DFT results

At the HSE06+D3(BJ) level, ZnSiSe₃ [R3̄] shows a hole mass (harmonic mean over directions) of 0.529 m_e. At the PBEsol level, SnPdMg₅ [P4/mmm] shows a density of states within about 0.2 eV of the Fermi level of 0.278 states/eV per atom, a shear modulus (Hill average) of 32.48 GPa, a Young's modulus (Hill average) of 81.28 GPa, an elastic constant C11 of 105.0 GPa, an elastic constant C12 of 17.15 GPa and an elastic constant C13 of 41.22 GPa. At the HSE06 level, ordered ZrCuGa₀.₅Al₀.₅ [P6̄m2] (remark: doubtful: it includes the strain energy of another functional's geometry) shows a formation energy of -0.44 eV per atom. According to r2SCAN, TiRh2Ge2 [I4/mmm] has a calculated band gap of 0.00 eV.